Crystal & Theory & Remark & dTS(ad–Cu), shortest, lowest-barrier hop [Å] & Transition-state height above the clean surface's topmost atom, for the lowest-barrier hop [Å] & Bader charge at the saddle point of the lowest-barrier hop [e] & Unsigned Hirshfeld spin moment of the adatom in the transition state for the easiest hop [μ_B] \\
\hline
single copper adatom on copper (100) with chromium on a quarter of the top-layer lattice sites & DFT-PBEsol & the added element's arrangement is assumed & 2.26 & 1.77 & -0.11 & 0.12 \\